DFT results

According to r2SCAN+rVV10, the etch step (*Ge)2(*GeH)GeH + CF2(g) → (*Ge)(*GeH)GeH-CF2-*Ge (CF2 inserting into the Ge-Ge back bond) on Ge(100)-(2×1), with one H on each dimer atom (1.28 nm² cell) has a length of the new Ge-C bond in the product (shorter of two) of 1.98 Å and a length of the new Ge-C bond in the product (longer of two) of 2.03 Å. According to RPBE on rescaled r2SCAN geometries, a freestanding (110) thin film (t = 0.88 nm) of cubic copper (Fm-3m, no. 225) (number of atomic layers: 7, T: 300 K, transport axis: [001]) (remark: not checked against measurements) has a ballistic electrical conductance per unit transverse length of 10.8 G₀/nm, a ballistic conductance normalised to cross-sectional area of 0.918 ×10¹⁵ S/m², a Sharvin conductance per unit area relative to the bulk value of 0.873 and a CRTA conductivity divided by the bulk value at identical τ of 0.779. At the PBE0-D3(BJ)//ωB97X-D3(BJ) level, the gas-phase dissociative ionization e⁻ + FeCp2 → FeCp⁺ + Cp + 2 e⁻ (remark: not checked against measurements) shows a thermochemical threshold at 0 K of 10.48 eV. According to HSE06, Cd on Mg's site in MgO (Fm-3m) (in its lowest form at each charge) (remark: the supercell may bias an open shell's anisotropy; not checked against measurements) has a lowest principal value of the elastic dipole tensor for q = +1, E_F = E_VBM (positive = expansive) of 7.5 eV, a middle eigenvalue of the elastic dipole tensor, charge state +1, E_F at the valence band maximum (positive for lattice expansion) of 7.5 eV and a largest principal elastic dipole component, q = +1, Fermi level referenced to and set at the VBM (positive sign for lattice dilation) of 11.4 eV. According to transition-state theory on r2SCAN+rVV10, a single Ru adatom on a bilayer of Ir adopting the in-plane lattice of Ru(0001) (remark: not checked against measurements; the program warned about an electronic state; functionals disagree on its spin; the added element's arrangement is assumed) has a surface-diffusion hop rate per path, lowest-barrier direction, 25 °C of 2e+07 s⁻¹, a surface-diffusion hop rate per path, lowest-barrier direction, 100 °C of 2.1e+08 s⁻¹, a surface-diffusion hop rate per path, lowest-barrier direction, 250 °C of 3.2e+09 s⁻¹ and a surface-diffusion hop rate per path, lowest-barrier direction, 400 °C of 1.4e+10 s⁻¹. At the r2SCAN with HSE06 band edges level, Mg in an interstitial position (Mgᵢ) in sinoite (disilicon dinitride oxide) (under the most favourable growth conditions for the dopant, Δμ_Mg = -1.45 eV relative to the elemental phase) (remark: a lower state may be missing; not checked against measurements) shows a defect formation energy at the valence band maximum (q = +1) of 0.83 eV and a defect formation energy at the valence band maximum (q = 0) of 4.61 eV. According to ωB97M-V//ωB97X-D3(BJ), dissociative electron ionisation of an isolated MnI(CO)₅ molecule giving neutral Mn(CO)₅, I⁺ and 2 outgoing electrons (remark: not checked against measurements; includes a large, rough spin-orbit shift) has a thermochemical threshold at 0 K of 12.70 eV. According to r2SCAN+rVV10, one Al atom on free-standing monolayer h-BN with a single B vacancy, at 4% biaxial tension (where it lands) has a net atomic charge of Al from Bader analysis of 2.47 e, an Al magnetic moment (Hirshfeld) of 0.00 μ_B, a total magnetic moment of 0 μ_B and a nearest-neighbour Al–N distance of 1.74 Å. According to rev-vdW-DF2 on r2SCAN+rVV10 geometries, one Ne atom in TiO₂ with an amorphous structure (min.-energy site, 1 cell, d(center–nearest atom) = 2.43 Å in pristine glass, min. contact d(Ne···O) = 2.56 Å) (remark: not checked against measurements; a learned potential made the glass) has a binding energy of the dissolved species in the host (free gas as zero, negative if bound) of 0.31 eV. According to B3LYP-D4/C-PCM with no outer waters, aqueous-phase [Ni(C₆H₄O₂)(OH)(H₂O)₃]− (octahedral, triplet, ligand bound by 2 phenolic O; ligand, in any protonation state: catecholate) has a length of the O–H bond to the most positive H atom of 0.970 Å, a ZPE of 447.9 kJ mol⁻¹ and a ligancy of Ni of 6. According to r2SCAN on HSE06 geometries, As on Si's site next to interstitial F in α-quartz SiO2 (P3221) (charge -1, spin 1/2, about C1 symmetry, nucleus: As with 4 O at 1.77 to 1.86 Å and 1 F at 1.84 Å, part of the defect and with the most spin) (remark: this charge is never the stable one) has a ⁷⁵As nuclear quadrupole coupling constant of -72.2 MHz and a Voronoi atomic spin population ρ of 0.419 electrons. At the r2SCAN+rVV10//rev-vdW-DF2 level, the sublimation Ti2(C3H9NSi)2(C5H4Me)2Cl2(s) → Ti2(C3H9NSi)2(C5H4Me)2Cl2(g) (C3H9NSi has SMILES C[Si](C)(C)[N-2]) (molecular crystal, space group P-421c, 4 formula units per primitive cell) (remark: the same calculation in rev-vdW-DF2 missed its lab check on differences between like compounds) shows a static energy of sublimation ΔE_sub, phonons and molecular vibrations excluded of 147.4 kJ mol⁻¹ and an approximate solid-to-gas enthalpy change at 298 K (static energy change − 2RT) of 142.4 kJ mol⁻¹. According to ωB97M-V/SMD//B3LYP-D4, the first intermediate in the aqueous oxidation of the Ge-Si bond of Ge(OH)2F-SiH3 (a cluster model of SiGe) by HO2⁻ (3 further explicit waters, etchant at 1 mol/L, multistep oxidation; at this point: adduct) has a Wiberg bond order (WBO) of the germanium–silicon bond to the leaving group of 0.89, an IAO partial charge of the central Ge of 1.34 e and a leaving-silicon IAO charge of 0.39 e. According to r2SCAN+rVV10 with PBEsol's Born charges and ε∞, an anatase TiO₂ supercell of 12 formula units containing 3 substitutional Sc (Ti site) and 1 interstitial Sc (space group P1, lowest-energy configuration sampled, fully relaxed at zero pressure, a ≤ b in the parent anatase frame, single domain, strain held fixed, 0 K) (remark: this method missed its lab check; functionals disagree over twofold along one direction; the cell is polar, so this may be a frozen ferroelectric's response) has a Tr(ε_static)/3 of 43.3, a static dielectric constant along a of 33.8, a static dielectric tensor component ε_bb of 76.3 and a static k value in the c direction of 19.8. At the transition-state theory with Eckart tunneling on ωB97M-V//ωB97X-D3(BJ) level, gas-phase ligand exchange between SiHCl₃ and Al(C₂H₅)₃ to form SiCl₃CH₂CH₃ and AlH(C₂H₅)₂ (remark: not checked against measurements) shows a common logarithm of the high-pressure limiting rate coefficient in cm³ molecule⁻¹ s⁻¹ at 100 °C of -27.0, a common logarithm of the high-pressure limiting rate coefficient in cm³ molecule⁻¹ s⁻¹ at 200 °C of -24.7, a common logarithm of the high-pressure limiting rate coefficient in cm³ molecule⁻¹ s⁻¹ at 300 °C of -23.2 and a common logarithm of the high-pressure limiting rate coefficient in cm³ molecule⁻¹ s⁻¹ at 400 °C of -22.1. According to r2SCAN, a Ga atom (neighbours O at 1.81, 1.87 and 1.92 Å; H at 1.62 Å; nearest metal Zn at 2.68 Å; 1.62 Å from the defect) at an O vacancy holding one H (charge -1; as H on metal; the missing O was bonded to 1 In, 1 Ga and 2 Zn; nearest metals Zn at 1.7 Å, Zn at 1.8 Å, Ga at 1.8 Å, In at 2.6 Å and Zn at 3.3 Å) in amorphous InGaZnO4 (cooled at 270 K/ps) (remark: such values missed their lab check; a learned potential made the glass; it may ionize in a larger cell; metals trap two of the electrons, and in HSE06 such forms are almost never as stable as charge +1) has a ⁷¹Ga quadrupolar coupling constant C_Q of 19.8 MHz and an EFG asymmetry parameter η of 0.74.